Calculated properties

- Si(100)-(2×1) with one OH and one H coadsorbed on each dimer in a non-alternating arrangement along the row, surface Si atom (bonded to O and 2 Si, and to C of the adsorbate; 1.4 Å below the adsorbate-free surface's top heavy atom) beside reacted 3-hexyne (inserted into a surface Si-Si bond), coverage 0.85 per nm²: r²SCAN ΔSCF on r²SCAN+rVV10 geometries (remark: other products may be lower) Si 2p3/2 XPS peak position on a binding-energy scale zeroed at the adsorbate-free surface's vacuum level and calibrated with one measured line 104.70 eV, binding energy offset of the silicon 2p3/2 photoemission peak from the substrate's own peak 1.13 eV, initial-state term of ΔEB(Si 2p3/2) relative to the substrate line 0.55 eV, screening component of the substrate-referenced silicon 2p3/2 binding-energy shift 0.58 eV
- bare NiSi(010), in the setting Pnma, whose b is the shortest axis, Si atom (in I2Si; bonded to 2 I, and to 2 Si of the surface) of reacted SiI4 (split into I2Si (on Ni and Si) and 2 × I (on Ni and Si)), coverage 0.89 per nm²: PBEsol ΔSCF on r²SCAN+rVV10 geometries (remark: its lab check passed, but had no case like this; the thin slab distorts; the surface is metastable, as it has a lower form; other products may be lower) Si 2p3/2 core-level binding energy relative to EF (calibrated against one experimental peak) 100.26 eV, binding energy offset of the silicon 2p3/2 photoemission peak from the substrate's own peak 0.49 eV
- α-cristobalite SiO2(101) with OSiMe3 and OH coverages of 2.4 and 2.4 nm⁻², surface Si atom (bonded to O and 2 C, and to O of the adsorbate; 1.4 Å below the adsorbate-free surface's top heavy atom) beside reacted EtCOOH (turned into C4H9O2 (with CH3 from the slab, on Si)), coverage 0.61 per nm²: HSE06 ΔSCF on r²SCAN+rVV10 geometries (remark: its lab check passed, but had no case like this; one of several forms of this termination; other products may be lower) Si 2p3/2 XPS peak position on a binding-energy scale zeroed at the adsorbate-free surface's vacuum level and calibrated with one measured line 106.17 eV, binding energy offset of the silicon 2p3/2 photoemission peak from the substrate's own peak -1.69 eV
- clean Si-Co-Si trilayer-terminated CoSi2(111), Si atom (in SiH2; bonded to 2 H, and to Co and 2 Si of the surface) of reacted SiH2I2 (split into SiH2 (on Co and Si) and 2 × I (on Co and Si)), coverage 0.91 per nm²: RPBE ΔSCF on r²SCAN+rVV10 geometries (remark: its lab check passed, but had no case like this; other products may be lower) Si 2p3/2 core-level binding energy relative to EF (calibrated against one experimental peak) 99.49 eV, binding energy offset of the silicon 2p3/2 photoemission peak from the substrate's own peak 0.00 eV